1. monoclinic HfO2 [P21/c], Co on Hf's site, net spin 3 μB at charge +2 and 2 μB at charge +1, in a metastable form at charge +2: DD-r2SCAN (remark: the same atoms are lower as another defect; the spin is unsure; the host also self-traps holes; such values missed their lab check) E_abs for hole photoemission to the valence band from q = +2 (vertical) 1.98 eV